Simulation summary

| Formula | Space group | System | Theory | Theoretical energy gap [eV] |
|---|---|---|---|---|
| trigonal Ba3MgTa2O9 | P-3m1, #164 | r2SCAN-optimized structure | r²SCAN0 | 5.97 |
| gamma-Ge3N4 | Fd-3m | on the r2SCAN structure | r²SCANh | 3.38 |